DFT results

Crystal  System  Functional  Remark  Transition-state energy relative to the adsorbed reactant [eV]
the reaction Ru(dmbd)* → Ru(CH3C(CH2)C(CH2)CH2)* + H* on Ru(10-15)  dmbd: 2,3-dimethylbutadiene  rev-vdW-DF2  this method missed its lab check; the barrier may be too low, as DFT didn't follow the whole path  0.38
CH3CH(a) → CH3C(a) + H(a) on the Mo(110) facet  -  RPBE//rev-vdW-DF2  -  0.09